carbon dioxide [Pbcn, orthorhombic] (pressurized to 6 GPa) was studied in HSE06+D3, where its distance from oxygen to the furthest atom in its first coordination sphere equals 1.159 angstrom and its relative volume variation equals -27.97 %.
MoCr2Ge [Ama2, orthorhombic] was studied in WC, where its density of electronic states g(E) within roughly 0.2 eV on either side of the Fermi level equals 0.716 states/eV per atom.
Within HISS, SrCaIrPtSn4 [Amm2] (-1% biaxial strain in the (001) plane) is found to have a volume per atom of 22.9 Å^3/atom.
Within PET-OMAD-S (machine-learned potential), In2B2PAs3 [Cm, monoclinic] is found to have a K_0 of 82 GPa.
Sc2Ga3 [Immm, orthorhombic] was studied in PET-MAD-S 1.6 (machine-learned potential), where its volume per atom equals 18.6 Å^3/atom.
Within LDA, Cu4In3Sn3 [P3m1, trigonal] (constrained to the Au4In3Sn3 lattice) (remark: doubtful) is found to have a density of electronic states g(E) within roughly 0.2 eV on either side of the Fermi level of 0.389 states/eV per atom.
Within LDA, Ag3Pd5 [Imm2, orthorhombic] is found to have a volume per atom of 14.8 Å^3/atom.
Within PBEsol+SOC, TaCr3S8 [R-3m] (spins parallel) is found to have a net spin moment of 0.57 μB/atom.